Computed values

CrVTeBr₃ (space group Pmm2, orthorhombic) by r²SCAN+U+rVV10 (remark: the magnetic order is undecided) => net moment 1.0 μB per atom
KAlO2 (space group I-42d) by HSE06 => calculated band gap 5.8 eV
Cs3Pd6Te2Se6 (space group Amm2) by r²SCAN => net moment 0.0 μB per atom
MnTi₂VO₈ (space group Cm, monoclinic) by PBE => net moment 0.0 μB per atom
La2PtSe4 (space group I-42d) by PBEsol => net moment 0.0 μB per atom
AgPb₂SbTe₄ (space group Cmmm, orthorhombic) by PBE => density 7.42 g/cm³, energy above competing phases 51 meV/atom, cohesive energy 2.80 eV/atom, states at Fermi level 0.04 per eV per atom
Cs₂PtN₂ (space group Immm, orthorhombic) by HSE06 => calculated band gap 1.5 eV
Bi₄Ti₃O₁₂ (space group Pc, monoclinic) by r²SCAN => energy of formation -2.3 eV per atom
K₂Cr₃Mo₃Se₆ (space group P-6, hexagonal) by HSE06 => calculated least direct gap 1.24 eV
KNiCoSe₃ (space group C222₁, orthorhombic) by r²SCAN => energy of formation -0.6 eV per atom
NbVCo₂Sn₂ (space group P6₃/mmc, hexagonal) by r²SCAN => largest atomic moment 1.86 μB, magnetisation 0.00 T, size of the spin polarisation at Fermi level 0.0 %, lead of parallel spins over the best other order -55 meV per magnetic atom
SrCaAs (space group I4/mmm, tetragonal) by HSE06 => calculated band gap 0.3 eV
Cs₃LiPb₄ (space group P-4m2, tetragonal) by r²SCAN => net moment 0.0 μB per atom
Y₂MgSn₂ (space group P4/mbm, tetragonal) by r²SCAN => volume 26 Å³ per atom
BaCa₂Tl (space group I-4, tetragonal) by r²SCAN+rVV10 => density 4.43 g/cm³, cohesive energy 2.54 eV/atom
Li₄CrSe₂Br₃ (space group P-3m1, trigonal) by r²SCAN+rVV10 => energy of formation -1.5 eV per atom
Ba₂MgAs₂ (space group Cmc2₁, orthorhombic) by PBE => volume 33 Å³ per atom
Sr2RhNbO6 (space group P21/m) by r²SCAN => net moment 0.0 μB per atom
NaCaC₉ (space group P-3m1, trigonal) by r²SCAN+rVV10 => density 2.13 g/cm³, energy above competing phases 31 meV/atom, cohesive energy 6.65 eV/atom, states at Fermi level 0.23 per eV per atom
NaTlSe2 (space group R-3m) by r²SCAN+rVV10 => density 6.42 g/cm³, energy above competing phases 25 meV/atom, cohesive energy 2.88 eV/atom
Y₂CoRuO₆ (space group P2₁/c, monoclinic) by r²SCAN => largest atomic moment 2.45 μB, magnetisation 0.00 T, lead of parallel spins over the best other order -37 meV per magnetic atom [lab value: ordered moment 1.71 μB (for Co)]
hexagonal TlNiF3 (space group P63/mmc) by r²SCAN => largest atomic moment 1.70 μB, magnetisation 0.11 T, lead of parallel spins over the best other order -66 meV per magnetic atom [lab value: saturation moment per atom 0.084 μB (6H, 77 K)]
Na₂LiScO₂(N₃)₂ (space group C2/m, monoclinic), compare: mixture by RPBE against the same mixture => energy in RPBE above the mixture of its competing phases 109 meV per atom
NaMg₂MnO₄ (space group P4/mbm, tetragonal) by PBE => energy of formation -2.0 eV per atom